Calculated properties

Compound & Symmetry & Method & Energy of formation [eV per atom] \\
\hline
Ni$_{6}$FeMn & No. 123 & DFT (LDA) & -0.06 \\